| Crystal | System | Functional | Remark | Result |
|---|---|---|---|---|
| interstitially incorporated H close to where the HfO2/SiO2 stack meets a strained Si0.5Ge0.5(001) layer pseudomorphic to Si | 6.7 Å into the Si0.5Ge0.5 from interface 1, the upper (001) face of Si0.5Ge0.5 against SiO2, bonded to 1 Ge + 1 Si at charge +1, bonded to 1 Si at charge -1 | HSE06 | one site in one model; its depth differs with its charge | net spin moment (charge state +1) 0.00 μB; length of the H atom's shortest bond, to Si (charge state +1) 1.58 Å; intrinsic atomic orbital (IAO) charge of the H atom (charge state +1) -0.11 e |
| amorphous indium gallium zinc oxide with an atomic ratio of In:Ga:Zn = 4:1:1 | O atom (neighbours Ga at 1.86 Å (which has 4 O), Zn at 2.01 Å (4 O), In at 2.14 Å (5 O), In at 2.28 Å (5 O); 2.78 Å from the defect) at an O vacancy holding one H (charge +1; as H on metal; the missing O was bonded to 3 In and 1 Ga; nearest metals In at 2.2 Å, In at 2.2 Å, In at 2.3 Å, Ga at 2.4 Å and In at 3.1 Å) | r2SCAN ΔSCF | not checked against measurements; a learned potential made the glass; without the cell's charged background, about 0.2 eV higher per unit of positive charge | core-level O 1s binding-energy shift (relative to its element's mean in the defect-free film) 0.41 eV |